First-principles data

When P segregated to the coincidence interface between W(001) and TiN(001) (one solute per 0.80 nm² of interface, lattice-matched at 8:9 surface cells with a 45° twist, mismatch strain of -0.2% and -0.2% taken up by TiN) is calculated with RPBE (remark: not checked against measurements; an idealized interface, with no sites tried inside the TiN), the segregation energy from a substitutional site in bulk W (negative if bound) (most stable site) is -2.95 eV.